DFT results

## delafossite CuRhO2
Boltzmann transport at a constant relaxation time (r2SCAN's bands fitted to HSE06's, with spin-orbit coupling) results
m*_cond (p = 10²¹ cm⁻³, T = 600 K): 2.45 m_e
CRTA Seebeck coefficient α at a p-type doping level of 10²¹ cm⁻³ and 600 K: 217 μV/K
ratio of the maximum n-type power factor along the best axis to the worst-axis power factor at the same carrier concentration and 600 K: 1.0
thermoelectric power factor (PF) anisotropy ratio, best/worst axis, with hole doping optimised for the best axis (T = 600 K): 5.5
Fermi surface complexity factor at an electron concentration of 10²¹ cm⁻³ and 600 K: 5.7
N_v*K* at 600 K for a hole density of 10²¹ cm⁻³: 3.4

## Ti3Nb2CN4 (space group R-3m)
r2SCAN results
magnetic moment per atom: 0.00 Bohr magnetons per atom

## Sr3WO6 (space group P21/c)
r2SCAN results
magnetic moment per atom: 0.00 Bohr magnetons per atom

## Hg2Cd(AsF6)F (space group P31c)
r2SCAN, static, by perturbation theory results
powder-averaged static SHG coefficient: 4.79 pm/V
static SHG d_max (parallel polarizations): 11.49 pm/V

## Pb6ZrO8 (space group I4/mmm)
r2SCAN results
atomic volume: 19.1 Å³/atom

## SrHfTi2O7 (space group I-4m2), gap: G0W0
derived from HSE06, and from the Bethe-Salpeter equation (on r2SCAN's bands, from G0W0's gap), with any spin-orbit correction results
E_opt (lowest bright exciton, with any SOC correction): 3.79 eV

## Gd2CuTiO6 (space group P21/c)
r2SCAN+U results
formation energy per atom: -3.10 eV per atom

## PbNd3Sn3TaO14 (space group C2/c)
r2SCAN results
remark: 4f moments left out
magnetic moment per atom: 0.00 Bohr magnetons per atom

## In2Ga3O6N (space group P63mc), temperature: 300
r2SCAN results
r2SCAN-BTE phonon thermal conductivity at 300 K, maximised over all directions: 23.04 W m⁻¹ K⁻¹
isotopically pure average lattice thermal conductivity at 300 K (r2SCAN, BTE): 20.64 W m⁻¹ K⁻¹
Γ_4ph/Γ_total of heat-carrying phonons at 300 K (r2SCAN, BTE): 3.7 %
phonon mean free path at which the normalized cumulative κ_L reaches 0.5 (BTE with r2SCAN, T = 300 K): 108.7 nm
r2SCAN phonon thermal conductivity in the a direction at 300 K from Boltzmann transport theory: 23.04 W m⁻¹ K⁻¹
lattice thermal conductivity along the b axis at 300 K (BTE, r2SCAN): 23.04 W m⁻¹ K⁻¹

## Y2Os3In (space group R-3m)
revTPSS results
atomic volume: 18.8 Å³/atom

## Fe5CoB2 (space group Amm2), (113) slab
r2SCAN results
surface energy γ: 2.67 J m-2

## NiS (space group Pm-3m)
r2SCAN results
density ρ: 5.18 g cm⁻³
E_compound − E_competing phases: 93 meV per atom
crystal binding energy relative to isolated atoms: 4.20 eV per atom
electronic density of states at the Fermi level N(E_F): 0.51 per eV per atom
measured: NiS (millerite, R3m): cohesive energy 4.12 eV per atom; NiS (γ (millerite), R3m): density 5.348 g/cm³ (298 K, precipitated from weakly acid solution, X-ray lattice constants)